| crystal | symmetry | case | method | calculated largest eigenvalue gap in the neighborhood of the Fermi level [eV] | calculated ε(lowest unoccupied) − ε(highest occupied) [eV] |
|---|---|---|---|---|---|
| Cd2HgS3 | Cm | Se_S (site 2 of 6), 1-in-18 replacement | sX-LDA | 1.185 | 1.185 |